Computed values

With rev-vdW-DF2//r²SCAN+rVV10, we obtain for the etch step (*O)3SiF + HF(g) + NH3(g) → (*O)2SiF2 + *OH + NH3(g) (HF breaking the Si-O back bond, with NH3 as the proton's relay) on a-SiO₂ slab carrying 1.4 free OH per nm² of surface (Si center, neighbors before reaction F (1.58 Å), O (1.62 Å), O (1.64 Å) and O (1.66 Å), scission of the 1.66 Å bond, 1.45 nm² cell) (remark: r2SCAN+rVV10 missed its lab check on barriers; a barrierless path may exist; a higher saddle may lie on the way; one patch of a glass that a learned potential made; one site of one small amorphous model; the saddle covers only a later part of the step; the surface is metastable, as it has a lower form) an activation barrier (from the start of the path) of 0.04 eV and a transition-state energy (relative to the separated reactants) of -1.51 eV.

With HSE06-D3(BJ)//r²SCAN+rVV10, we obtain for the etch step (*N)2(*NH)Ge(NH2) + HCl(g) → (*N)2(*NH)GeCl + NH3(g) (HCl replacing NH2; Ge in place of the reacting Si atom) on β-Si₃N₄(0001) (NH₂: 6.0 nm⁻², NH: 6.0 nm⁻²) (1.50 nm² surface cell) (remark: r2SCAN+rVV10 missed its lab check on barriers; a higher saddle may lie on the way; a proton is already shared or passed in the adsorbed state; the saddle covers only a later part of the step) an activation barrier (from the adsorbed state) of 1.39 eV and an overall barrier (largest rise from any state to a later one, desorption included) of 1.39 eV.

With HSE06-D3(BJ)//r²SCAN+rVV10 with a ωB97M-V cluster correction, we obtain for the etch step (*Ge)(*GeH)Ge(OH)2 + H2O(g) + H2O(g) → (*GeH)Ge(OH)3 + *GeH + H2O(g) (H2O breaking the Ge-Ge back bond, with a second H2O as the proton's relay; once the site has reacted with 1 H2O) on Ge(110), with one H on each top Ge atom (1.36 nm² cell) (remark: r2SCAN+rVV10 missed its lab check on barriers) an activation barrier (from the adsorbed state) of 1.23 eV, a transition-state energy (relative to the separated reactants) of 0.26 eV and a reverse barrier (from the adsorbed products) of 0.93 eV.

With RPBE//r²SCAN+rVV10, we obtain for the reaction Si2H6(g) → Si2H5* + H* (dissociative adsorption; Si2H5 goes to the Ge atom and H to the Si atom) at the two atoms of one dimer (bare Si and bare Ge) on clean Si0.5Ge0.5(001)-2×1, strained to the lattice of Si (−2.0%) (2.36 nm² cell) (remark: r2SCAN+rVV10 missed its lab check on barriers; one random arrangement of the alloy) an activation barrier (from the adsorbed state) of 0.33 eV, a transition-state energy (relative to the separated reactants) of 0.42 eV, a reverse barrier of 1.51 eV and an overall barrier (largest rise from any state to a later one) of 0.42 eV.

With ωB97M-V//r²SCAN+rVV10 with a CCSD(T) cluster correction, we obtain for the reaction Ge2H6(g) + Cl* → GeH3* + GeH3Cl(g) (exchange with a surface group; the two bonds swap partners) at a surface Sn atom next to Ge on Ge(001) surface with a 2×1 surface unit cell and Cl termination (2.56 nm² surface cell) (remark: not checked against measurements; other bonds change too) an activation barrier (from the adsorbed state) of 1.83 eV, a transition-state energy (relative to the separated reactants) of 1.41 eV, a reverse barrier (from the adsorbed products) of 2.13 eV and an overall barrier (largest rise from any state to a later one, desorption included) of 1.83 eV.

With r²SCAN+rVV10, we obtain for the etch step Br2(g) → Br (held as an anion, near the surface but with no covalent bond to it) + Br (on a further Si and its neighbour Si), with the surface's Si-Si parted (the first reaction of Br2 near the Si-Si chain bond of (*Si)(*SiH)2SiBr) on H-terminated Si(110) (one H per surface Si atom) (1.25 nm² surface cell) (remark: this method missed its lab check on barriers; a lower path may exist; another bond may react more easily) an activation barrier (from the adsorbed state) of 0.78 eV, a transition-state energy (relative to the separated reactants) of 0.45 eV, a reverse barrier of 0.28 eV and an overall barrier (largest rise from any state to a later one) of 0.78 eV.